Calculations on tricarbonyl(trimethylenemethane)ruthenium adsorbed on a full inhibitor layer of (3-aminopropyl)triethoxysilane (bound by APTES + H* → SiC7H18NO2* + C2H6O; 1.4 per nm²) on amorphous SiO2 surface bearing 4.1 OH groups per nm² (surface cell area 1.45 nm²) with ωB97M-V//r2SCAN+rVV10 (remark: not checked against measurements; one patch of a glass that a learned potential made; the slab has a lower form) yield a molecular ΔE_ads (negative for binding) of -0.67 eV.
With r2SCAN+rVV10, we obtain for bis(ethylcyclopentadienyl)ruthenium adsorbed on a full inhibitor layer of chlorotrimethylsilane (bound by SiMe3Cl → SiC3H9* + Cl*; 2.2 per nm²), less one molecule per cell, on bare TiN(100) slab (surface cell area 1.78 nm²) (remark: not checked against measurements) a molecular ΔE_ads (negative for binding) of -1.60 eV.